According to SOGGA, CoNiSi2 (space group Pmn21) (2 + 2 superlattice) has a near-Fermi-level density of states (DOS, window half-width ≈ 0.4 eV) of 0.417 states/eV per atom. According to optB86b-vdW, Hf2NiCu3AlGa (space group P3m1) (1 + 1 superlattice) has a near-Fermi-level density of states (DOS, window half-width ≈ 0.4 eV) of 0.466 states/eV per atom. At the M11-L level, Ba2Ag4Zn2SiGe (space group Pmm2) (1 + 1 superlattice) shows a near-Fermi-level density of states (DOS, window half-width ≈ 0.4 eV) of 0.353 states/eV per atom. According to revTPSS, Ti5V (space group P-62m) has a near-Fermi-level density of states (DOS, window half-width ≈ 0.4 eV) of 1.462 states/eV per atom. At the DFT (PBEsol) level, Pt2Co3Fe3 (space group Pmm2) (superlattice with 1/1 periodicity) (remark: doubtful) shows a near-Fermi-level density of states (DOS, window half-width ≈ 0.4 eV) of 1.235 states/eV per atom and a spin polarization near EF of -24.95 %. At the TM level, Ag3Cu3Ba4 (space group P2/m) (superlattice with 1/1 periodicity) shows a near-Fermi-level density of states (DOS, window half-width ≈ 0.4 eV) of 0.564 states/eV per atom. At the optB88-vdW level, ordered Hf0.5Zr0.5Ge (space group Pmc21) (superlattice with 2/2 periodicity) shows a near-Fermi-level density of states (DOS, window half-width ≈ 0.4 eV) of 0.312 states/eV per atom. At the DFT-LDA level, ordered Zr0.5Ti0.5PtNiCd (space group P-4m2) (superlattice with 1/1 periodicity) shows a near-Fermi-level density of states (DOS, window half-width ≈ 0.4 eV) of 0.757 states/eV per atom. At the HSE06+D3(BJ) level, WTaS4 (space group R3m) (superlattice with 1/1 periodicity) shows a near-Fermi-level density of states (DOS, window half-width ≈ 0.4 eV) of 0.276 states/eV per atom. According to TASK, ordered YSi1.5Ge1.5 (space group Amm2) (superlattice with 1/1 periodicity) has a near-Fermi-level density of states (DOS, window half-width ≈ 0.4 eV) of 0.282 states/eV per atom. According to HSE03, Co2NbMg (space group Fm-3m) has a near-Fermi-level density of states (DOS, window half-width ≈ 0.4 eV) of 0.569 states/eV per atom, a spin polarization near EF of -14.58 % and a maximum spin magnetic moment on a single atom of 1.821 Bohr magnetons. At the DFT-LDA level, Bi2AlSr (space group P4/mmm) shows a near-Fermi-level density of states (DOS, window half-width ≈ 0.4 eV) of 0.442 states/eV per atom. According to BEEF-vdW, Cu2Au (space group Cmcm) has a near-Fermi-level density of states (DOS, window half-width ≈ 0.4 eV) of 0.280 states/eV per atom. According to WC, Mg4ZnSiAl4 (space group Pmma) (superlattice with 2/2 periodicity) has a near-Fermi-level density of states (DOS, window half-width ≈ 0.4 eV) of 0.382 states/eV per atom. At the TM level, Ga8La2MgCa (space group P-4m2) (superlattice with 1/1 periodicity) shows a near-Fermi-level density of states (DOS, window half-width ≈ 0.4 eV) of 0.565 states/eV per atom. At the DFT-LDA level, Ga2ZnIr2Co2Fe (space group P4mm) (superlattice with 1/1 periodicity) shows a near-Fermi-level density of states (DOS, window half-width ≈ 0.4 eV) of 0.515 states/eV per atom, a spin polarization near EF of -15.89 %, a Voigt–Reuss–Hill shear modulus of 104.0 GPa, a Hill-averaged Young's modulus of 273.6 GPa, a highest Γ-point phonon frequency of the simulation cell of 283.6 cm⁻¹ and a maximum spin magnetic moment on a single atom of 2.760 Bohr magnetons. At the DFT (PBEsol) level, GaPtLaN (space group P4/nmm) shows a near-Fermi-level density of states (DOS, window half-width ≈ 0.4 eV) of 0.330 states/eV per atom. At the DFT (PBEsol) level, IrYAs (space group I41md) shows a near-Fermi-level density of states (DOS, window half-width ≈ 0.4 eV) of 0.500 states/eV per atom. At the AM05 level, VRu2Zn (space group P4/mmm) shows a near-Fermi-level density of states (DOS, window half-width ≈ 0.4 eV) of 0.716 states/eV per atom. According to DFT (PBEsol), Pd2HfCd (space group Fm-3m) has a near-Fermi-level density of states (DOS, window half-width ≈ 0.4 eV) of 0.575 states/eV per atom. At the WC level, InYN (space group P3m1) (superlattice with 2/2 periodicity) shows a near-Fermi-level density of states (DOS, window half-width ≈ 0.4 eV) of 0.410 states/eV per atom. At the DFT (PBEsol) level, IrRuFe6 (space group P-3m1) (superlattice with 2/2 periodicity) shows a near-Fermi-level density of states (DOS, window half-width ≈ 0.4 eV) of 1.214 states/eV per atom. According to DFT (PBEsol), zircon-type CrYO4 has a near-Fermi-level density of states (DOS, window half-width ≈ 0.4 eV) of 0.419 states/eV per atom, a spin polarization near EF of 92.87 % and a maximum spin magnetic moment on a single atom of 0.894 Bohr magnetons. According to HISS, MgZrCo2Ni2 (space group Imm2) (1 + 1 superlattice) (remark: doubtful: the cells may be in different spin or electronic states, so their differences needn't come from the stated change) has a near-Fermi-level density of states (DOS, window half-width ≈ 0.4 eV) of 0.257 states/eV per atom, a spin polarization near EF of 40.97 % and a maximum spin magnetic moment on a single atom of 1.770 Bohr magnetons.